DFT results

HSE06 hybrid DFT run on Na2Cu2NpSe4 [C2/m] finished: theoretical E_gap = 1.18 eV
r²SCAN shifted to the HSE06 gap run on CsRbMoO4 [P21/m] finished: photon energy hν at the 1 per micron onset of direct absorption = 6.17 eV, theoretical energy difference ΔE (absorption onset minus band gap) = 0.05 eV, photon energy hν at the 10 per micron onset of direct absorption = 6.22 eV, 589 nm absorption coefficient due to k-conserving transitions = 0.00 per μm, ideal solar conversion efficiency of a 0.5 micron thick PV cell without phonon-assisted absorption = 0.0 %
r²SCAN shifted to the HSE06 gap run on Sr4Rh2HfO9 [P321] finished: photon energy hν at the 1 per micron onset of direct absorption = 3.92 eV, theoretical energy difference ΔE (absorption onset minus band gap) = 0.07 eV, photon energy hν at the 10 per micron onset of direct absorption = 4.18 eV, 589 nm absorption coefficient due to k-conserving transitions = 0.00 per μm, ideal solar conversion efficiency of a 0.5 micron thick PV cell without phonon-assisted absorption = 0.1 %
r2SCAN meta-GGA run on Mg2IrZn2 [C2/c] finished: width of the hyperbolic region = 0.00 eV, average interband ε₂ between 800 and 2500 nm = 37
HSE06 hybrid DFT run on HgGa2Se2S2 [C2] finished: theoretical E_gap = 2.19 eV
r2SCAN meta-GGA run on CePd6Bi [P4/mmm] finished: total DOS at the Fermi energy calculated with SOC = 0.61 per eV per atom
r2SCAN meta-GGA run on SrAlO(BO3) [Pccn] finished: bulk elastic modulus = 72 GPa
HSE06 hybrid DFT run on Li8P2Se [Immm] finished: theoretical E_gap = 2.18 eV
r2SCAN meta-GGA run on WCrRuPt [Pmmm] finished: real part of the dielectric function at 633 nm = -4.5, imaginary dielectric function ε_2(633 nm) = 38
r²SCAN+rVV10 run on Cu2Al2Te3Se [C2] finished: formation energy from the elements = -0.47 eV/atom
r2SCAN meta-GGA run on AgCr2PaO8 [I-4m2] finished: mean Bader charge on silver atoms = 0.88 e, mean Bader charge on chromium atoms = 2.10 e, mean Bader charge on protactinium atoms = 3.03 e, mean Bader charge on oxygen atoms = -1.01 e
r2SCAN meta-GGA run on TiIr6Zn5 [Immm] finished: plasma frequency = 4.99 eV, rms electron group velocity at E_F = 6.16 ×10⁵ m/s, ρλ = 13.1 ×10⁻¹⁶ Ω m², smallest intraband plasma frequency = 4.21 eV, largest principal plasma frequency = 5.47 eV, resistivity scaling figure of merit ρλ for the best axis = 11.6 ×10⁻¹⁶ Ω m²
r2SCAN meta-GGA run on Ti3In2Al [P4/mmm] finished: optical absorption per unit volume of a small spherical particle in water between 400 and 700 nm = 16 μm²/μm³, optical absorption per unit volume of a small spherical particle in water between 700 and 1350 nm = 6.1 μm²/μm³
r2SCAN meta-GGA run on ScPd3In2 [P4/mmm] finished: width of the hyperbolic region = 0.00 eV, average interband ε₂ between 800 and 2500 nm = 23
r2SCAN meta-GGA run on silver dithionate [P21/c] finished: V/N = 15.2 Å3/atom
r2SCAN meta-GGA run on HfFeSi [Pnma] finished: Hf-site V_zz = -5.99 ×10²¹ V/m², EFG asymmetry parameter η at the Hf site = 0.24, absolute value of the nuclear quadrupole coupling constant of hafnium = 488 MHz, highest NQR transition frequency for Hf = 104 MHz, Fe-site V_zz = 2.33 ×10²¹ V/m², EFG asymmetry parameter η at the Fe site = 0.18
r2SCAN meta-GGA run on Li3Mn2USe6 [C2/m] finished: size of the spin moment per manganese atom with spin-orbit interaction included = 4.40 μ_B, size of the spin moment per uranium atom with spin-orbit interaction included = 1.43 μ_B, net spin moment μ_S from a spin-orbit calculation = 10.94 μB per formula unit
r2SCAN meta-GGA run on Pd2AsTe [P21/c] finished: plasma frequency = 3.23 eV, rms electron group velocity at E_F = 4.00 ×10⁵ m/s, ρλ = 20.3 ×10⁻¹⁶ Ω m², smallest intraband plasma frequency = 2.48 eV, largest principal plasma frequency = 4.06 eV, resistivity scaling figure of merit ρλ for the best axis = 13.9 ×10⁻¹⁶ Ω m²
r2SCAN meta-GGA run on SrIrAl9 [P63/mmc] finished: average Bader volume per Sr atom = 19.6 Å³, average Bader volume per Ir atom = 40.4 Å³, average Bader volume per Al atom = 16.0 Å³
HSE06 hybrid DFT run on CuCrV4O12 [C2] finished: theoretical min. direct gap = 1.50 eV
r2SCAN meta-GGA run on La2MgNi2Al3 [Cm] finished: C11 = 66.0 GPa, C12 = 61.0 GPa, C13 = 48.2 GPa, C22 = 135 GPa, C23 = 58.3 GPa, C33 = 109 GPa
r2SCAN meta-GGA run on TlHP2O6 [P-1] finished: mean Bader charge on thallium atoms = 0.86 e, mean Bader charge on hydrogen atoms = 0.69 e, mean Bader charge on phosphorus atoms = 3.86 e, mean Bader charge on oxygen atoms = -1.55 e
r²SCAN+U run on Ba2FeInO6 [P4/mmm] finished: magnetic moment on the iron atom = 3.24 μ_B
r2SCAN meta-GGA run on LaSc2O2N [P-3m1] finished: real part of the dielectric function at 633 nm = -7.3, imaginary dielectric function ε_2(633 nm) = 4.4